First-principles data

At the r2SCAN molecular dynamics level, one impact of a neutral 25 eV Ar atom on initially bare TiN(100), after 5.6 exchanges per nm² of N for O (normal incidence, aim offset 0.1 Å from the highest Ti atom, miss distances 0.10 Å from Ti 0.2 Å under the top and 1.94 Å from N at the top, slab 0 K, depth below the host's highest atom, negative above) (remark: one trajectory, not a mean) shows a kinetic energy of the slab (at 171 fs) of 9.26 eV and a kinetic energy of the slab (at 334.9 fs) of 6.12 eV.